Simulation summary

- clean In0.5Ga0.5As(110) surface, surface As atom (bonded to 2 Ga and In, and to Mo of the adsorbate; 0.4 Å below the adsorbate-free surface's top heavy atom) beside intact adsorbed MoO2Cl2, θ = 0.69 nm⁻²: HSE06 ΔSCF on r2SCAN+rVV10 geometries (remark: its lab check passed, but had no case like this; the alloy is an ordered stand-in) As 3d5/2 chemical shift referenced to the substrate's own As 3d5/2 line 0.47 eV